crystal, symmetry, case, theory, remark, result
Pt7Rh3, -, "thin film exposing the (100) face, thickness ≈ 14 Å, indexed as {110} in the underlying cubic cell", r2SCAN meta-GGA, -, density of states within about 0.2 eV of the Fermi energy 1.762 states/eV per atom
tetragonal Al2Ag5, #139, "(110) slab, 4.3 Å thick film", r2SCAN meta-GGA, doubtful, density of states within about 0.2 eV of the Fermi energy 0.466 states/eV per atom
SnHfSc, -, "thin film exposing the (100) face, t_film ≈ 8 Å, surface ∥ parent {110}_tet, Lu replacing the outermost Sc", MS1, -, density of states within about 0.2 eV of the Fermi energy 0.899 states/eV per atom
tetragonal CuPt4Co3, #123, "(110) slab, 7.6 Å thick film", DFT (PBEsol), -, density of states within about 0.2 eV of the Fermi energy 1.193 states/eV per atom; spin polarization near EF -57.29 %; max. atomic spin moment ms 2.066 μB